Computed values

Within optB88-vdW//rev-vdW-DF2, the elementary step CHNH2* → CHNH* + H* at the Co/Si-terminated (100) surface of CoSi (remark: the same calculation in rev-vdW-DF2 missed its lab check) is found to have a reaction barrier measured from the adsorbed reactant of 1.12 eV. amorphous indium gallium zinc oxide (In:Ga:Zn = 1:1:2 in atomic ratio) with interstitial oxygen (at a site where it rests at charge 0 as a peroxide ion, with O bonded to Zn at 1.96 Å, In at 2.16 Å, and O bonded to Zn at 2.00 Å, Zn at 2.25 Å, Fermi level at the conduction band minimum, against ½O2) was studied in HISS (remark: a learned potential made the glass; not checked against measurements, and a related check on crystals missed; a single hole may be bound too weakly; one site in one model), where its ΔE_f (charge -1) equals 0.22 eV. Within HSE06, lithium diffusing interstitially in α-aluminium oxide (#167) (path: the lowest for long-range travel within one plane, charge +1) (remark: a rival form or path lies close; not checked against measurements) is found to have a lowest eigenvalue of the saddle-point elastic dipole tensor relative to the orientation-averaged ground state (positive for lattice expansion) of 5.7 eV, a ΔP_2 (ΔP_1 ≤ ΔP_2 ≤ ΔP_3), principal values of the saddle-point elastic dipole minus the orientation-averaged ground-state dipole, positive = expansive of 9.3 eV and a largest eigenvalue of ΔP_ij = P_ij(saddle) − ⟨P_ij(ground state)⟩ averaged over orientations (positive for lattice expansion) of 15.3 eV. a free-standing (001) film of 6 cation layers cut from brookite (Pbca) TiO2 (indexed on a 9.2 × 5.4 × 5.1 Å cell, with 2 HF taken up on each face per 50 Å² cell) was studied in PBEsol on r²SCAN+rVV10 geometries (remark: not checked against measurements; these methods wrongly put other TiO2 phases below rutile), where its relative energy (bulk P42/mnm rutile plus free HF at 0 K taken as zero) equals -37.5 meV per cation and its E_bulk(parent crystal) − E_bulk(rutile, P42/mnm) equals -41.9 meV per cation.